DFT results

PET-MAD-S 1.6 (machine-learned potential) gives Si incorporated on the As sublattice (Si_As) (site 1 of 2) in monoclinic TaNbAsP (Cc) (1-in-8 replacement) a substitutional energy of 0.64 eV.